Simulation summary

the reaction H2O* + F* → HF* + OH* on Ru(0001) precovered with 11.8 F per nm², 1.02 nm² cell by rev-vdW-DF2 -> r(O···H) of the scissile bond in the transition structure 1.93 Å, d(H–F) at the transition state for the incipient bond 0.97 Å, imaginary frequency of the transition state (magnitude, rigid slab) 532 cm-1, Bader charge on the adsorbate in the transition state (net) -0.23 e, zero-point energy contribution to the forward activation barrier -0.07 eV
the reaction H2O* → OH* + H* on Ir(211) precovered with 1.6 acac per nm², 1.82 nm² cell, acac: acetylacetonate by rev-vdW-DF2 (remark: the layer has a lower arrangement that the search missed; counts from the reactant's rearranged layer; the top may be too high, as its layer is in a higher form than the reactant's; the search may have missed a lower arrangement of the layer) -> r(O···H) of the scissile bond in the transition structure 1.39 Å, imaginary frequency of the transition state (magnitude, rigid slab) 1143 cm-1, Bader charge on the adsorbate in the transition state (net) -0.16 e, zero-point energy contribution to the forward activation barrier -0.20 eV
bond-breaking step that turns adsorbed CH3C(CH)OH into adsorbed CH3C(CH)O plus hydrogen adatom on Co/Si-terminated CoSi2(110) by rev-vdW-DF2 -> r(O···H) of the scissile bond in the transition structure 1.38 Å, imaginary frequency of the transition state (magnitude, rigid slab) 1035 cm-1, Bader charge on the adsorbate in the transition state (net) -1.06 e, zero-point energy contribution to the forward activation barrier -0.21 eV